First-principles data

Compound & Space group & Case & Functional & Remark & Result \\
\hline
Ga2ZnCoSc4 & No. 166 & neutral Ga_Sc (14-fold site), calculated in a cell of 32 atoms & DFT-PBEsol & - & density of states within about 0.4 eV of the Fermi energy 0.571 states/eV per atom; spin polarization near the Fermi level 0.98 %; total magnetic moment per cell 1.808 μB; maximum atom-resolved spin moment 1.039 μB \\
(110) Ni4Fe3Mn3 surface & No. 123 & 3.5 Å thick layer & hybrid DFT (HSE06) & - & density of states within about 0.2 eV of the Fermi energy 0.247 states/eV per atom; spin polarization near the Fermi level 14.89 %; maximum atom-resolved spin moment 4.167 μB \\
(10-11) Zn2Pt3 surface & No. 166 & 7.3 Å thick layer & DFT (LDA) & doubtful: it includes the strain energy of another functional's geometry & γ_surf 2.37 J/m² \\
Ta2HfN & No. 129 & - & PET-OMAD-S (machine-learned potential) & - & bulk modulus B 202 GPa \\